Simulation summary

The initial uptake of RuO4 after the inhibitor N,N-dimethylaniline (100 Pa; a layer with a one-molecule gap in each cell wherever it stays) on bare Ru(0001) versus methylated amorphous SiO₂ (a model of SiOCH), with 2.8 Si-CH₃ and 1.4 OH per nm² (precursor at 10 Pa) was studied in transition-state theory on r2SCAN+rVV10 (no better than guessing on published processes) (remark: this method missed its lab check on sticking probabilities; first steps on ideal surfaces, not a film's selectivity; one patch of a glass that a learned potential made; the slab may have a lower form; this approach missed its lab check on selectivity; uptake on Ru(0001) may be too high; uptake on SiOCH may be too low), where its log10 of the relative uptake rate on Ru(0001) versus SiOCH at 150 °C equals 13.2, its log10 of the relative uptake rate on Ru(0001) versus SiOCH at 250 °C equals 11.5 and its log10 of the relative uptake rate on Ru(0001) versus SiOCH at 350 °C equals 10.2.